DFT results

Task: estimate the RPBE//r2SCAN+rVV10 result for the etch step (*Si)2SiBr2 + Br2(g) → (*Si)SiBr3 + *SiBr (Br2 breaking the Si-Si back bond; once the site has reacted with 1 HBr) on mono-H-terminated Si(111), one H per top-layer Si (surface unit cell of 1.15 nm²) (remark: not checked against measurements).
Answer: adsorption energy E_ads prior to reaction, with negative values for exothermic adsorption 0.15 eV and minimum ΔE_rxn over the sites sampled (separated reactants → product) -0.16 eV